Calculated properties

PBEsol+DMFT predicts that AlTi4SiN2 in P-6m2 has a largest paramagnetic-state d-shell local moment at long times of 0.081 Bohr magnetons, a largest instantaneous d-shell magnetic moment of 1.559 Bohr magnetons and a quasi-particle mass in units of the bare band mass of 1.160.